Simulation summary

SevenNet-l3i5 (machine-learned potential) gives Sr$_2$Ti$_2$As$_2$OF$_2$ in I4/mmm, tetragonal a heat of formation of -2.41 eV atom⁻¹.

PBEsol gives HgZnSSe in P6$_3$mc, hexagonal a heat of formation of -0.43 eV atom⁻¹.